Calculated properties

[r2SCAN meta-GGA] diamond-cubic Ge, vacancy–O complex (V_Ge–Oᵢ), net spin 1 μB at charge -1 and 0 μB at charge -2 (remark: from an extrapolated curve; such barriers missed their lab check, and real ones can be far lower): ΔE_b for hole capture, q = -2 (classical, from potential energy curves along the configuration coordinate) = 0.27 eV